| Crystal | Symmetry | Method | Density [g/cm³] | Energy above competing phases [meV/atom] | Cohesive energy [eV/atom] | States at Fermi level [per eV per atom] |
|---|---|---|---|---|---|---|
| Ni₃InP₅ | P2/m, monoclinic | r2SCAN+rVV10 | 5.62 | 109 | 4.24 | 0.22 |
| Pd₃AgGe | P2₁/c, monoclinic | r²SCAN | 10.73 | 23 | 4.15 | 0.31 |